formula & system & functional & remark & energy of the segregated solute minus that of the solute on a substitutional site in bulk Cu [eV] \\
\hline
Mn-doped Σ9 (221)[1-10] symmetric tilt grain boundary of fcc Cu & on a Cu site at a distance of 1.6 Å from the grain boundary plane, 1 solute atom per 0.77 nm² of boundary & r²SCAN & this method missed its lab check & -0.06 \\